Computed values

According to rev-vdW-DF2//r2SCAN+rVV10, SiMe3(NMe2) adsorbed on fluorinated α-Al2O3(0001), with 15.3 bridging F per nm² (associative (non-dissociative) adsorption at 0.73 nm⁻²) (remark: not checked against measurements) has an adsorption energy, defined as E(adsorbate/surface) − E(surface) − E(free adsorbate) of -0.42 eV.

At the r2SCAN+rVV10 level, the CO adsorption complex on clean Al(111) (associative (non-dissociative) adsorption at 0.91 nm⁻²) (remark: this method missed its lab check) shows an adsorption energy, defined as E(adsorbate/surface) − E(surface) − E(free adsorbate) of -0.54 eV.

At the r2SCAN+rVV10 level, AlMe2(OiPr) adsorbed on 4H-SiC(0001), with one OH on each top Si atom (associative (non-dissociative) adsorption at 1.02 nm⁻²) (remark: not checked against measurements; an idealized termination; counts from the monomer, though the vapour can be largely dimers) shows an adsorption energy, defined as E(adsorbate/surface) − E(surface) − E(free adsorbate) of -1.47 eV.

According to HSE06-D3//r2SCAN+rVV10, MeNH2 adsorbed on Si(100)-(2×1), with one H on each dimer atom (associative (non-dissociative) adsorption at 0.85 nm⁻²) (remark: not checked against measurements) has an adsorption energy, defined as E(adsorbate/surface) − E(surface) − E(free adsorbate) of -0.29 eV.

At the rev-vdW-DF2//r2SCAN+rVV10 level, adsorption structure of SF6 on bare, non-hydroxylated m-HfO2(-111) (associative (non-dissociative) adsorption at 0.76 nm⁻²) (remark: not checked against measurements) shows an adsorption energy, defined as E(adsorbate/surface) − E(surface) − E(free adsorbate) of -0.28 eV.

At the rev-vdW-DF2//r2SCAN+rVV10 level, NH2 on the hydroxylated (111) surface of cubic bixbyite Y2O3, 3.1 bridging OH nm⁻² (associative (non-dissociative) adsorption at 0.52 nm⁻²) (remark: not checked against measurements) shows an adsorption energy, defined as E(adsorbate/surface) − E(surface) − E(free adsorbate) of -0.91 eV.

At the rev-vdW-DF2 level, the H2O adsorption complex on clean Mo(110) (associative (non-dissociative) adsorption at 0.89 nm⁻²) (remark: the same calculation in r2SCAN+rVV10 missed its lab check; at best metastable, as a reacted form is lower in r2SCAN+rVV10) shows an adsorption energy, defined as E(adsorbate/surface) − E(surface) − E(free adsorbate) of -0.68 eV.

At the r2SCAN+rVV10 level, pyridine adsorbed on bare θ-TaN(0001), ending in Ta (associative (non-dissociative) adsorption at 1.12 nm⁻²) (remark: this method missed its lab check; the surface is metastable, as it has a lower form) shows an adsorption energy, defined as E(adsorbate/surface) − E(surface) − E(free adsorbate) of -4.65 eV.

According to ωB97M-V//r2SCAN+rVV10, TiCl4 adsorbed on GaN(0001), with H on three in four of the top Ga atoms (associative (non-dissociative) adsorption at 0.95 nm⁻²) (remark: not checked against measurements; the slab has an unscreened polarization field; a bond of the surface opens) has an adsorption energy, defined as E(adsorbate/surface) − E(surface) − E(free adsorbate) of -1.89 eV.

At the RPA@PBEsol//r2SCAN+rVV10 level, AlCl3 on the α-cristobalite SiO2(101) facet with 4.9 Si–CH3 moieties per nm² (associative (non-dissociative) adsorption at 0.61 nm⁻²) (remark: not checked against measurements; counts from the monomer, though the vapour can be largely dimers) shows an adsorption energy, defined as E(adsorbate/surface) − E(surface) − E(free adsorbate) of -0.58 eV.

According to ωB97M-V//r2SCAN+rVV10, W(CO)6 adsorbed on β-Si3N4(0001) carrying 6.0 F atoms and 6.0 NH groups per square nanometre (associative (non-dissociative) adsorption at 0.67 nm⁻²) (remark: not checked against measurements) has an adsorption energy, defined as E(adsorbate/surface) − E(surface) − E(free adsorbate) of -0.57 eV.

According to r2SCAN+rVV10, MoCl5 adsorbed on Ir(111)-(2×2)-O with 0.25 ML O in fcc hollows (associative (non-dissociative) adsorption at 0.98 nm⁻²) (remark: not checked against measurements; at best metastable, as a reacted form is lower in r2SCAN+rVV10; a bond of the surface opens) has an adsorption energy, defined as E(adsorbate/surface) − E(surface) − E(free adsorbate) of -3.32 eV.